With r2SCAN, we obtain for a (101̄1)-oriented Fe₆Ge₂P surface (#189) a surface energy of 1.30 J m⁻². Calculations on Rb₂Zr₃Pd₉P₇ (#174) with r2SCAN+rVV10 yield a cell volume per atom of 16.9 Å^3/atom. Calculations on BaCaSn₂ (#31) with r2SCAN yield a shear elastic modulus of 22 GPa and a Young modulus of 54 GPa. With r2SCAN, we obtain for Ag2Nb13S24 (P3m1) a cell volume per atom of 20.5 Å^3/atom. Calculations on SrCa(SO₄)₂ (#59) (gap: HSE06, wavelength: 589, thickness: 500) with an independent-particle absorption spectrum (r2SCAN, shifted to HSE06's gap) yield a theoretical offset of the absorption edge above Eg of 0.99 eV, an index of refraction n for 589 nm light of 1.61 and a birefringence at a wavelength of 589 nm of 0.038. Calculations on Hf3TiB8O20 (P1) with r2SCAN yield a cell volume per atom of 8.3 Å^3/atom. Calculations on a (0001)-oriented TlBa₂F₅ surface (#160) with r2SCAN+rVV10 yield a surface energy of 0.10 J m⁻². Calculations on a substitutional phosphorus impurity at the sulfur site in Li₄Zn₃S₅ (#160) with the study of a defect (r2SCAN, against HSE06's band edges) yield an E_peak of the acceptor emission of 1.63 eV and a ΔHf of the defect at EF = E_VBM + Eg/2 in its most favorable growth limit of 0.54 eV.